| Formula | System | Method | Remark | Result |
|---|---|---|---|---|
| aqueous conversion of [Cu(HPO4)(H2O)4] (square pyramidal, doublet, ligand bound by 1 phosphoryl O, protonated at phosphoryl O) to [Cu(HPO4)(H2O)3] (square pyramidal, doublet, ligand bound by 2 phosphoryl O, protonated at phosphoryl O) | balanced by liquid water; ligand, in any protonation state: phosphate | r²SCAN-D4/SMD//B3LYP-D4 with no outer waters | not checked against measurements | standard Gibbs energy change at 25 °C -0.2 kJ/mol |
| gas-phase dissociative electron attachment e⁻ + ZnH(NEtMe) → Zn(NEtMe)⁻ + H | - | CCSD(T)//ωB97X-D3(BJ) | not checked against measurements | thermochemical threshold energy at 0 K 2.15 eV |
| polar orthorhombic (Pca21) HfO2 with Y on 6.25% of the cation sites, compensating vacancies on 1.56% of the O sites and uncompensated vacancies on 1.56% of the O sites | stress-free, one quasi-random Hf30Y2O62 cell, single domain, axis 1 the long one and 3 along the polarization as counted from fluorite | DFT-HSE06 | not checked against measurements | elastic constant C11 356 GPa; elastic constant C22 395 GPa; elastic constant C33 392 GPa; elastic constant C23 129 GPa; elastic constant C13 106 GPa; elastic constant C12 140 GPa |
| amorphous phase of In-Ga-Zn-O with 1:4:1 cation stoichiometry | In atom (with a share of the trapped electrons; neighbours O at 2.09, 2.25, 2.34 and 2.45 Å; nearest metal Ga at 2.61 Å; 1.09 Å from the defect) at an O vacancy (charge 0; the missing O was bonded to 1 In and 2 Ga; nearest metals In at 1.1 Å, Ga at 1.5 Å, Ga at 3.2 Å, Ga at 3.3 Å and Ga at 3.4 Å) | HSE06 on r²SCAN geometries | such values missed their lab check, which had only other elements; a learned potential made the glass; includes a lasting rearrangement of the glass | quadrupole coupling C_Q of ¹¹⁵In -511 MHz; field-gradient asymmetry η 0.12 |
| BuOH adsorbed on hydroxylated α-Al2O3(0001), with 15.3 bridging OH per nm² | coverage 0.73 per nm², intact | r²SCAN+rVV10 | - | net Bader charge on the adsorbate -0.02 e; vacuum level shift on adsorption -0.02 eV |
| Si46N32C26H28 model of a-SiCN:H at 21 at% H | one HF molecule | transition-state theory on PBE0-D3(BJ) on r²SCAN+rVV10 geometries | not checked against measurements; the glass is a bond-switching model; for the intact gas, which may also react with the glass; may be too low, as a cell with no path isn't counted; uncertain by an order of magnitude or more; a real film may be far more permeable; in some cells the gas reacts beyond the saddle, or one of the path's saddles is unconfirmed, so the barrier may be too low | log10 of the permeability in mol/(m s Pa) (dilute gas, 200 °C, median over 3 cells) -19.3; log10 of the permeability in mol/(m s Pa) (dilute gas, 400 °C, median over 3 cells) -17.8 |
| zinc-blende InP | P(i) defect, charge +2, spin 1/2, about C3v symmetry, nucleus: P with 4 In at 2.50 to 2.57 Å, 4.93 Å from the atom with the most spin, mean of 3 alike | r²SCAN on HSE06 geometries | this charge is never the stable one | net spin on the atom (in its Voronoi cell) 0.011 electrons |
| amorphous phase of In-Ga-Zn-O with 2:1:1 cation stoichiometry | O atom (bonded to 2 In and 1 Zn; 3.42 Å from the defect) at interstitial H (charge -1; as a hydroxyl; nearest metals Zn at 2.4 Å, Ga at 2.9 Å, In at 2.9 Å, In at 2.9 Å and In at 3.0 Å) | LAK on r²SCAN geometries | such values missed their lab check; a learned potential made the glass; it may ionize in a larger cell; metals trap two of the electrons, and in HSE06 such forms are almost never as stable as charge +1 | quadrupole coupling C_Q of ¹⁷O 2.12 MHz |
| short-circuited TiN(111)/Al0.67Sc0.33N(0001)/TiN(111) capacitor with a wurtzite film and Ti-terminated electrodes | 8 cation planes thick, ordered alloy with zigzag chains of the rarer cation, rock-salt TiN strained to fit the film, abrupt single-domain model, with 1 N added for each outermost cation at its top interface | TASK on r²SCAN+rVV10 geometries | not checked against measurements; the electrode is strained by up to 5.6%; an electrode reconstructed | difference between the polarities in the two interfaces' mean electron barrier (polarized up minus down) -0.59 eV |
| scandium-doped Hf0.5Zr0.5O2 in the polar Pca2_1 phase, Sc on 12.5% of cation sites with compensating V_O on 3.12% of O sites | ε_biax = 0%, (111) film, one Hf14Zr14Sc4O62 SQS, monodomain, axes: 1 long, 3 along P (P = 0 in fluorite) | r²SCAN+rVV10 | - | clamped-ion elastic constant C33 443 GPa |
| amorphous phase of In-Ga-Zn-O with 10:1:1 cation stoichiometry | O atom (bonded to 3 In and 1 Ga; to 2 In and 1 Ga without the defect; 1.96 Å from the defect) at interstitial H (charge -1; as a hydroxyl; nearest metals In at 2.4 Å, In at 2.5 Å, In at 2.5 Å, In at 2.6 Å and In at 3.1 Å) | HSE06 on r²SCAN geometries | such values missed their lab check; a learned potential made the glass; it may ionize in a larger cell; metals trap two of the electrons, and in HSE06 such forms are almost never as stable as charge +1; includes a lasting rearrangement of the glass | quadrupole coupling C_Q of ¹⁷O -1.79 MHz |
| w-GaN:Sc with Sc at 16.7% of cation sites | ε = -2% (biaxial), (0001) film, Ga40Sc8N48 SQS supercell, collective wurtzite-to-wurtzite inversion via the layered-hexagonal geometry | r²SCAN+rVV10 | this method missed its lab check; real films switch at far lower fields | intrinsic coercive field from the path's steepest slope (forward) 43.2 MV/cm; intrinsic coercive field from the path's steepest slope (backward) 44.1 MV/cm |